Relaxed structures from a DFT study of Be on Si's site next to Ti on Si's site in SiC (P63mc)

They can include metastable forms and reference structures, such as a clean host or a free molecule. Learned potentials proposed many of the starting structures, and made any amorphous part.

A periodic cell (BeC200Si198Ti, charge -2), relaxed in r2SCAN:
400
Lattice="15.3893 0 0 -7.6947 13.3275 0 0 0 20.1545" pbc="T T T"
Si -0.001 0.003 0.005
Si 3.076 0.001 0.002
Si 6.155 0.001 0.001
Si 9.233 0.001 0
Si 12.312 0.002 0.003
Si -1.539 2.666 0.007
Si 1.536 2.666 0.008
Si 4.615 2.667 0.003
Si 7.694 2.667 0.001
Si 10.773 2.666 0.003
Si -3.077 5.33 0.005
Si -0.001 5.329 0.008
Si 3.076 5.33 0.006
Si 6.154 5.331 0.002
Si 9.233 5.331 0.002
Si -4.617 7.996 0.001
Si -1.54 7.996 0.002
Si 1.538 7.996 0.003
Si 4.616 7.996 0.002
Si 7.694 7.997 0.001
Si -6.157 10.663 0.001
Si -3.079 10.662 0.001
Si -0.001 10.662 0.001
Si 3.078 10.662 0.001
Si 6.155 10.663 0.002
C -0.001 0.003 1.892
C 3.077 0 1.886
C 6.154 0 1.887
C 9.232 0 1.886
C 12.31 0.001 1.889
C -1.54 2.666 1.892
C 1.536 2.665 1.892
C 4.615 2.666 1.887
C 7.693 2.666 1.887
C 10.772 2.665 1.889
C -3.077 5.33 1.892
C -0.002 5.33 1.892
C 3.075 5.33 1.891
C 6.154 5.331 1.889
C 9.232 5.331 1.888
C -4.618 7.997 1.888
C -1.54 7.997 1.886
C 1.538 7.996 1.887
C 4.615 7.996 1.889
C 7.693 7.996 1.889
C -6.157 10.662 1.888
C -3.079 10.662 1.887
C -0.001 10.662 1.887
C 3.077 10.661 1.887
C 6.154 10.662 1.888
Si -0.003 1.782 2.542
Si 3.074 1.778 2.528
Si 6.152 1.778 2.522
Si 9.233 1.777 2.52
Si 12.314 1.779 2.533
Si -1.537 4.438 2.542
Si 1.535 4.441 2.538
Si 4.613 4.442 2.525
Si 7.693 4.443 2.522
Si 10.773 4.442 2.524
Si -3.077 7.107 2.523
Si -0.002 7.106 2.528
Si 3.075 7.106 2.525
Si 6.154 7.108 2.523
Si 9.233 7.108 2.522
Si -4.618 9.774 2.521
Si -1.54 9.772 2.522
Si 1.537 9.771 2.522
Si 4.615 9.773 2.522
Si 7.693 9.774 2.522
Si -6.157 12.441 2.523
Si -3.081 12.44 2.522
Si -0.002 12.439 2.521
Si 3.077 12.439 2.52
Si 6.155 12.441 2.524
C -0.004 1.78 4.429
C 3.076 1.776 4.409
C 6.154 1.777 4.413
C 9.228 1.775 4.41
C 12.311 1.778 4.418
C -1.539 4.438 4.429
C 1.536 4.441 4.421
C 4.614 4.442 4.416
C 7.693 4.443 4.415
C 10.77 4.443 4.414
C -3.079 7.11 4.411
C -0.002 7.108 4.409
C 3.076 7.107 4.416
C 6.154 7.108 4.416
C 9.232 7.108 4.415
C -4.618 9.774 4.413
C -1.541 9.774 4.413
C 1.537 9.773 4.413
C 4.615 9.773 4.415
C 7.693 9.773 4.415
C -6.155 12.438 4.411
C -3.079 12.438 4.413
C -0.003 12.438 4.413
C 3.073 12.436 4.41
C 6.154 12.438 4.414
Si 0.002 0.006 5.043
Si 3.076 0.006 5.044
Si 6.153 0 5.039
Si 9.231 -0.001 5.038
Si 12.307 0.002 5.039
Si 4.608 2.663 5.045
Si 7.691 2.664 5.039
Si 10.772 2.662 5.039
Si -3.072 5.331 5.043
Si 3.067 5.325 5.05
Si 6.151 5.329 5.042
Si 9.235 5.329 5.041
Si -4.615 7.996 5.039
Si -1.535 7.993 5.044
Si 1.531 7.992 5.045
Si 4.611 7.994 5.042
Si 7.693 7.996 5.04
Si -6.156 10.665 5.039
Si -3.078 10.663 5.04
Si -0.002 10.66 5.039
Si 3.074 10.661 5.039
Si 6.154 10.665 5.041
Si -1.534 2.669 5.113
Si 1.533 2.669 5.092
Si -0.001 5.325 5.092
C 6.154 -0.001 6.927
C 1.551 2.657 6.928
C 4.62 2.667 6.929
C 7.688 2.666 6.926
C 10.751 2.665 6.919
C -3.081 5.34 6.918
C -0.002 5.347 6.928
C 3.074 5.33 6.931
C 6.153 5.331 6.929
C 9.231 5.332 6.929
C -4.619 7.999 6.925
C -1.546 8 6.929
C 1.541 7.999 6.929
C 4.615 7.995 6.929
C 7.693 7.996 6.928
C -6.155 10.66 6.925
C -3.08 10.662 6.927
C -0.002 10.662 6.927
C 3.074 10.658 6.926
C 6.155 10.66 6.929
C -7.689 13.321 6.918
C -4.618 13.321 6.929
C 1.535 13.326 6.925
C 4.605 13.31 6.919
C 13.822 2.65 6.976
Si 1.532 0.93 7.545
Si 10.775 0.891 7.549
Si 13.851 0.886 7.535
Si 3.038 3.537 7.549
Be 0.02 3.566 7.543
Si 12.309 3.557 7.535
Si -1.507 6.194 7.545
Si 1.504 6.195 7.549
Si 4.609 0.892 7.553
Si 7.692 0.889 7.555
Si 6.147 3.551 7.555
Si 9.227 3.551 7.556
Si 4.604 6.213 7.556
Si 7.692 6.218 7.557
Si 10.779 6.22 7.556
Si -3.075 8.883 7.555
Si -0.002 8.878 7.553
Si 3.07 8.88 7.555
Si 6.153 8.884 7.557
Si 9.234 8.886 7.556
Si 1.537 11.549 7.555
Si 4.611 11.548 7.556
Si -4.618 11.555 7.555
Si -1.541 11.55 7.555
Si 7.697 11.557 7.556
C 13.86 0.734 9.403
C 10.774 0.89 9.449
C 12.182 3.64 9.403
C 1.543 0.886 9.452
C 4.619 0.888 9.453
C 7.693 0.888 9.453
C 0.113 3.62 9.457
C 3.101 3.553 9.454
C 6.154 3.555 9.453
C 9.207 3.555 9.454
C -1.54 6.225 9.452
C 1.549 6.241 9.454
C 4.617 6.22 9.454
C 7.69 6.221 9.453
C 10.757 6.246 9.453
C -3.079 8.889 9.454
C 0 8.889 9.453
C 3.077 8.885 9.453
C 6.154 8.882 9.453
C 9.232 8.885 9.453
C -4.614 11.549 9.454
C 4.603 11.528 9.454
C 7.709 11.525 9.453
C -1.539 11.551 9.453
C 1.537 11.551 9.453
Ti -1.507 2.684 9.907
Si 3.074 0.004 10.069
Si 6.154 0.001 10.072
Si 9.236 0.002 10.071
Si 1.542 2.681 10.061
Si 4.616 2.668 10.072
Si 7.685 2.667 10.074
Si 10.757 2.677 10.067
Si 0.014 5.327 10.061
Si 3.071 5.328 10.065
Si 6.152 5.331 10.072
Si 9.231 5.334 10.07
Si -3.089 5.355 10.064
Si -4.62 8.006 10.074
Si -1.538 7.992 10.069
Si 1.54 7.996 10.072
Si 4.614 7.994 10.072
Si 7.694 7.997 10.073
Si -6.15 10.656 10.074
Si -3.078 10.663 10.073
Si -0.001 10.661 10.072
Si 3.073 10.654 10.074
Si 6.157 10.659 10.07
Si -7.68 13.307 10.064
Si 4.618 13.309 10.067
C 3.081 0 11.967
C 6.157 0 11.966
C 9.234 0.001 11.965
C -1.537 2.668 12.006
C 1.552 2.662 11.972
C 4.621 2.664 11.968
C 7.693 2.665 11.968
C 10.769 2.667 11.963
C -3.079 5.337 11.964
C 0.004 5.345 11.972
C 3.078 5.332 11.965
C 6.155 5.331 11.966
C 9.233 5.333 11.965
C -4.617 8.001 11.968
C -1.538 8 11.967
C 1.539 8.002 11.968
C 4.616 7.997 11.966
C 7.695 7.997 11.966
C -6.153 10.661 11.968
C -3.077 10.663 11.967
C 0 10.664 11.966
C 3.076 10.662 11.968
C 6.156 10.662 11.965
C -7.69 13.324 11.964
C 4.616 13.325 11.963
Si 0.001 1.785 12.582
Si 3.078 1.779 12.595
Si 6.155 1.778 12.595
Si 9.236 1.78 12.592
Si 12.322 1.784 12.581
Si -1.532 4.44 12.582
Si 1.535 4.441 12.588
Si 4.614 4.442 12.592
Si 7.695 4.443 12.592
Si 10.777 4.444 12.589
Si -3.076 7.108 12.593
Si 0.001 7.108 12.595
Si 3.075 7.107 12.592
Si 6.155 7.108 12.592
Si 9.235 7.109 12.593
Si -4.616 9.775 12.596
Si -1.538 9.773 12.593
Si 1.539 9.774 12.595
Si 4.617 9.774 12.592
Si 7.696 9.775 12.593
Si -6.155 12.442 12.593
Si -3.078 12.441 12.593
Si 0.001 12.44 12.593
Si 3.081 12.441 12.592
Si 6.158 12.443 12.589
C 0.006 1.774 14.494
C 3.082 1.776 14.496
C 6.157 1.777 14.494
C 9.233 1.778 14.492
C 12.307 1.775 14.492
C 1.539 4.443 14.493
C 4.617 4.443 14.492
C 7.695 4.443 14.492
C 10.773 4.443 14.491
C -1.539 4.45 14.494
C -3.078 7.111 14.493
C 0.001 7.113 14.496
C 3.078 7.109 14.492
C 6.156 7.109 14.492
C 9.234 7.109 14.492
C -4.616 9.775 14.494
C -1.539 9.775 14.493
C 1.539 9.775 14.494
C 4.617 9.774 14.492
C 7.695 9.774 14.492
C -6.154 12.439 14.493
C -3.077 12.439 14.493
C 0.001 12.44 14.492
C 3.078 12.439 14.492
C 6.156 12.44 14.491
Si 0.002 0.003 15.112
Si 3.079 0.001 15.115
Si 6.156 0.001 15.114
Si 9.235 0.001 15.113
Si 12.312 0.003 15.112
Si -1.538 2.667 15.102
Si 1.539 2.665 15.112
Si 4.617 2.666 15.115
Si 7.695 2.666 15.113
Si 10.775 2.665 15.112
Si -3.075 5.332 15.112
Si -0.001 5.333 15.112
Si 3.076 5.33 15.113
Si 6.155 5.331 15.113
Si 9.235 5.331 15.112
Si -4.616 7.997 15.114
Si -1.538 7.998 15.115
Si 1.538 7.998 15.115
Si 4.616 7.997 15.113
Si 7.695 7.997 15.113
Si -6.155 10.664 15.114
Si -3.077 10.663 15.114
Si 0 10.663 15.114
Si 3.078 10.664 15.113
Si 6.156 10.665 15.112
C 0 0 17.005
C 3.078 0 17.006
C 6.156 0.001 17.005
C 9.234 0.001 17.004
C 12.312 0 17.004
C -1.539 2.666 17.001
C 1.539 2.666 17.006
C 4.617 2.667 17.006
C 7.695 2.667 17.004
C 10.772 2.667 17.004
C -3.079 5.332 17.005
C 0 5.332 17.006
C 3.078 5.332 17.005
C 6.156 5.332 17.004
C 9.234 5.332 17.004
C -4.617 7.997 17.005
C -1.54 7.997 17.006
C 1.539 7.997 17.006
C 4.617 7.997 17.004
C 7.694 7.997 17.004
C -6.156 10.662 17.005
C -3.078 10.663 17.005
C 0 10.663 17.005
C 3.078 10.663 17.004
C 6.156 10.663 17.004
Si 1.538 0.89 17.636
Si 4.616 0.89 17.636
Si 7.695 0.889 17.635
Si 10.774 0.89 17.635
Si 13.851 0.891 17.635
Si -0.001 3.554 17.635
Si 3.076 3.555 17.637
Si 6.155 3.555 17.636
Si 9.234 3.555 17.635
Si 12.313 3.554 17.635
Si -1.539 6.219 17.636
Si 1.538 6.219 17.637
Si 4.616 6.22 17.636
Si 7.694 6.22 17.635
Si 10.773 6.219 17.636
Si -3.078 8.885 17.636
Si 0 8.885 17.636
Si 3.078 8.885 17.636
Si 6.155 8.886 17.635
Si 9.233 8.886 17.635
Si -4.617 11.551 17.636
Si -1.539 11.551 17.635
Si 1.539 11.551 17.635
Si 4.617 11.552 17.635
Si 7.694 11.552 17.636
C 1.538 0.889 19.532
C 4.616 0.889 19.53
C 7.694 0.889 19.53
C 10.772 0.889 19.53
C 13.85 0.89 19.531
C -0.001 3.554 19.532
C 3.076 3.554 19.532
C 6.155 3.555 19.53
C 9.233 3.554 19.531
C 12.312 3.554 19.531
C -1.539 6.219 19.532
C 1.538 6.219 19.532
C 4.616 6.22 19.531
C 7.694 6.22 19.53
C 10.772 6.219 19.532
C -3.079 8.885 19.53
C 0 8.885 19.53
C 3.078 8.885 19.53
C 6.155 8.885 19.53
C 9.233 8.885 19.53
C -4.618 11.551 19.53
C -1.54 11.551 19.53
C 1.538 11.551 19.53
C 4.616 11.551 19.531
C 7.694 11.552 19.532
